First-principles data

HSE06+BSE gives double perovskite UMgBa2O6 (+3% biaxial strain in the (111) plane, other dimensions held) (remark: doubtful) a ground-state direct-exciton binding energy of 1.633 eV.
HSE06+BSE gives C8H6Se2 in P2_1/c a ground-state direct-exciton binding energy of 0.855 eV and an optical gap (lowest bright exciton) of 2.626 eV.
HSE06+BSE gives KLuO2 in R-3m (remark: doubtful) a ground-state direct-exciton binding energy of 0.595 eV, an optical gap (lowest bright exciton) of 5.133 eV and a n(589 nm) with excitonic effects of 1.916.
HSE06+BSE gives Zn3SiS2F6 in P-3m1 a ground-state direct-exciton binding energy of 0.744 eV and a n(589 nm) with excitonic effects of 1.929.